Calculated properties

formula  symmetry  theory  electrons per atom (filled shells, Hf 5d)  band centre from the Fermi level (filled shells, Hf 5d) [eV]  electrons per atom (filled shells, Cu 3d)  band centre from the Fermi level (filled shells, Cu 3d) [eV]  electrons per atom (filled shells, Al 3p)  band centre from the Fermi level (filled shells, Al 3p) [eV]
HfCuAl2  Cmcm  DFT-r2SCAN  3.2  -2.28  9.7  -4.16  2.4  -3.53